| Compound | Symmetry | Method | Remark | Mixing enthalpy with respect to R-3m YInSe₂ and R-3m LaInSe₂ [meV/atom] |
|---|---|---|---|---|
| LaY₂In₃Se₆ | C2/m, No. 12 | r2SCANh | doubtful: it includes the strain energy of another functional's geometry | 4.356 |